crystal & space group & case & functional & calculated smallest direct gap [eV] \\
\hline
Hf2Se6Zr & - & 2D form & PBE0@PBE & 2.947 \\
trigonal AlN3ScY & P3m1 & lattice fixed to that of YScGaN3 & GW (G0W0 from LDA) & 2.568 \\
orthorhombic CGe2N4 & Aea2 & - & PBE0@PBE & 5.700 \\
alpha-potassium bifluoride & I4/mcm & - & GLLB-SC & 13.37 \\